YPtAl (Pnma), (010) surface, 6.6 Å film by PBEsol => calculated band gap 0.00 eV
Ru2PtAg (Cm), neutral antisite platinum on the silver sublattice, 36-atom cell by PBEsol => density of states within about 0.4 eV of the Fermi level 0.889 states/eV per atom
SrAuP(100) surface (Immm), 6.4 Å film by PBEsol => surface energy 0.99 J/m²
H4Pb2CuO4Cl2 (P4mm), Br substituting for Cl (1-fold site), 1 in 4 by PBEsol+DMFT => largest lasting moment of a d shell in the paramagnet 0.878 μB, largest instantaneous moment of a d shell 0.945 μB
FePt3 (P63/mmc), neutral Pt vacancy, 24-atom cell by r²SCAN+rVV10 (remark: doubtful) => net spin moment of the cell 27.61 μB
MgTiRh4Zn2 (P4/mmm), neutral Zn vacancy (site 2 of 2), 32-atom cell by r²SCAN => density of states within about 0.4 eV of the Fermi level 0.459 states/eV per atom
Zr2TiS6 (C2/m), atomically thin sheet, 2 layers by HISS => ionization potential 7.24 eV
VRhAs, thin (100)-oriented layer, about 12 Å thick, with Bi for the outermost As by optB88-vdW (remark: doubtful) => work function 3.73 eV
RbAgO2 (Cmcm) by MACE-MPA-0+D3(BJ) (machine-learned potential) (remark: doubtful: it relaxed to a cell whose proportions differ from the given one's by over 8%) => formation energy -0.80 eV per atom
UIr2Si2 (I4/mmm), Hf substituting for U, 1 in 6 by PBEsol+SOC => density of states within about 0.4 eV of the Fermi level 1.078 states/eV per atom, net spin moment of the cell 1.825 μB, largest spin moment on one atom 1.310 μB, largest orbital moment on one atom, in size 1.775 μB
La2Rh2Au(110) surface (Cmmm), 3.8 Å film by WC => density of states within about 0.2 eV of the Fermi level 0.729 states/eV per atom
TiW3N4 (Imm2) by r²SCAN+D3(BJ) => volume 9.9 Å³ per atom
Fe2Pt2PdNi(010) surface (Cm), 3.8 Å film by PBEsol => surface energy 2.30 J/m²
BaPbFeNbO6 (F-43m) by CHGNet 0.3.0 (machine-learned potential) => volume 13.6 Å³ per atom
BaLaFeO4(100) surface (I4mm), 7.5 Å film by SevenNet-0 (machine-learned potential) => surface energy 0.72 J/m²
Hf2TiS4Se2, neutral vacancy on the sulfur sublattice (next to 3 Hf) in a sheet, 27-atom cell by optPBE-vdW (remark: doubtful) => work function 5.28 eV
stishovite (SiO2) (P4_2/mnm), rhenium incorporated on the silicon sublattice, 1 in 16 by r²SCAN => net spin moment of the cell 1 μB
ZrPt2Se5Te (Cm) by TASK => calculated band gap 0.92 eV
Ba3MgAg2 (P4/mmm), (110) surface, 5.7 Å film by HISS => calculated band gap 0.00 eV
rutile TiO2 (P4_2/mnm), nickel incorporated on the titanium sublattice, 1 in 16 by r²SCAN => substitution energy 8.07 eV
phi-AgIn2(100) surface (I4/mcm), 10.2 Å film by vdW-DF-cx (remark: doubtful: it includes the strain energy of another functional's geometry) => surface energy 0.90 J/m²
Ca2SnS4 (Pbam) by HSE06 => volume 22.8 Å³ per atom
Mo3VS5Se3 (Pm), neutral vacancy on the selenium sublattice (site 1 of 3), 24-atom cell by rVV10 => density of states within about 0.4 eV of the Fermi level 0.418 states/eV per atom
Hf2Rh6C (Fm-3m), (111) surface, 4.6 Å film by r²SCAN => surface energy 2.40 J/m²